We ran r²SCAN+rVV10 on isolated Sn atom on substrate-free 1T-HfSe₂ single layer with a cross-layer Se vacancy pair on nearest-neighbour top and bottom sites (at the lowest-energy site) (remark: the spin state depends on the k-mesh) and found that its site-projected moment of Sn (Hirshfeld scheme) is 0.44 μB and its N↑ − N↓ is 2 μB.